Within DFT-r2SCAN, a (110) slab of orthorhombic tritantalum pentanitride (Ta3N5) [Cmcm] is found to have a surface energy σ of 1.24 J m-2. A (001) slab of monoclinic TaIr4Ge [P21/m] was studied in DFT-r2SCAN, where its WF equals 4.93 eV. monoclinic CaCu2TiO4 [C2/c] was studied in DFT-HSE06, where its net spin moment equals 0.00 μB per atom. Within r²SCAN+U+rVV10, monoclinic LaCuO2 [P21/m] is found to have a net spin moment of 0.00 μB per atom. Within DFT-r2SCAN, trigonal Ti14W4B4C17 [P-3m1] is found to have a volume of 9.9 Å3/atom. A (010) slab of monoclinic Nd2AlN3 [C2/c] was studied in DFT-r2SCAN (remark: 4f levels left out), where its valence band maximum below the vacuum level equals 2.40 eV. triclinic Rb4Ba4TiNb2WO15(O2) [P1] was studied in DFT-r2SCAN, where its separation between the STH level and the top of the valence band equals 2.58 eV and its self-trapping energy E_ST of a hole equals 1.32 eV. Within DFT-r2SCAN, triclinic BaMoO2F4 [P1] is found to have a shear modulus of 25 GPa and a tensile modulus of 62 GPa. tetragonal Sc2O2Te [I4/mmm] was studied in DFT-r2SCAN, where its net spin moment equals 0.00 μB per atom. Within DFT-r2SCAN, cubic Zr3Au4Sn4 [P-43m] is found to have a K_0 of 100 GPa. A (130) slab of orthorhombic Mg2ZnO3 [Immm] was studied in the study of adsorption in HSE06 (starting from r²SCAN's structures), where its hydrogen adsorption energy calculated with the HSE06 hybrid functional equals 1.37 eV. Within r²SCAN+rVV10, a (010) slab of wurtzite-derived zinc silicon nitride is found to have a surface energy σ of 2.48 J m-2.